{"formula": "GaFeMn4", "sg": "C2/m, no. 12", "xc": "DFT (PBEsol)", "crystal density [g/cm3]": 8.47, "E_hull (compound itself excluded from the hull) [meV atom⁻¹]": 51, "density of states at the Fermi level [per eV per atom]": 0.76}
{"formula": "BeCd3O4", "sg": "Pmn21, no. 31", "xc": "an optimally tuned hybrid (PBE-based)", "tuned fraction of short-range exact exchange [%]": 25.5, "⟨r²⟩ − ⟨r⟩² of the Wannier function used for tuning [Å²]": 1.79}
{"formula": "Rh3B(031)", "sg": "Pnma, no. 62", "xc": "r2SCAN meta-GGA", "surface energy per unit area [J/m2]": 2.20}
{"formula": "Al2SbAs", "sg": "I-42d", "xc": "r2SCAN+rVV10", "crystal density [g/cm3]": 4.04, "E_hull (compound itself excluded from the hull) [meV atom⁻¹]": 18, "atomisation energy per atom [eV atom⁻¹]": 3.74}
{"formula": "Nd3Si6N11", "sg": "P4bm, no. 100", "xc": "r2SCAN meta-GGA", "modulus of rigidity [GPa]": 108, "tensile modulus [GPa]": 265}
{"formula": "InBa2SbSe5", "sg": "Cmc21, no. 36", "xc": "r2SCAN+rVV10", "crystal density [g/cm3]": 5.59, "E_hull (compound itself excluded from the hull) [meV atom⁻¹]": -11, "atomisation energy per atom [eV atom⁻¹]": 4.00, "observed": "InBa2SbSe5 (orthorhombic): density 5.65 g/cm³ (153 K, calculated from X-ray cell)"}
{"formula": "Al4CdAs3PSe", "sg": "R3m, no. 160", "xc": "r2SCAN meta-GGA", "calculated band gap [eV]": 1.81}
{"formula": "PbMg2(100)", "sg": "Pnma, no. 62", "case": "slab: large", "xc": "BEEF-vdW, on RPBE's structures", "H adsorption energy (BEEF-vdW) [eV]": 0.06}
{"formula": "AgLuGe", "sg": "P-62m, no. 189", "xc": "r2SCAN meta-GGA", "cell volume per atom [Å^3/atom]": 19.6}
{"formula": "NbZr3C2N2(01-18)", "sg": "R-3m, no. 166", "xc": "r2SCAN meta-GGA", "surface energy per unit area [J/m2]": 1.53}
{"formula": "Al6MnTa6(10-11)", "sg": "R-3m, no. 166", "xc": "r2SCAN meta-GGA", "surface energy per unit area [J/m2]": 2.29}
{"formula": "ZnNaP", "sg": "P63/mmc, no. 194", "xc": "r2SCAN meta-GGA", "incompressibility [GPa]": 46}